Calculated properties

rev-vdW-DF2 run on ZrI2 adsorbed on Si-terminated ZrSi2(021) (axes c < a < b) finished: shortest Zr–Si bond length between adsorbate and surface = 2.56 Å, nearest-neighbour distance from adsorbate Zr to surface Zr = 3.20 Å, shortest I–Zr bond length between adsorbate and surface = 3.23 Å, longest Zr–I bond in the adsorbed species = 2.83 Å